Simulation summary

We ran hybrid DFT (HSE06) on N adatom defect on a suspended 1T-ZrSe2 monolayer (remark: the same atoms are lower as another defect; such values missed their lab check) and found that its ε(+1/0) − E_v is 0.53 eV, its E_c − ε(+1/0) is 0.68 eV and its ε(+1/0) vs. vacuum is -5.65 eV.
We ran HSE06 on r2SCAN geometries on an excess Mo atom in non-crystalline Y2O3 (mean over cells' lowest sites) (remark: not checked against measurements; a learned potential made the glass) and found that its ε(+6/+5) − E_v is 1.72 eV, its ε(+5/+4) − E_v is 1.90 eV and its ε(+4/+3) − E_v is 2.78 eV.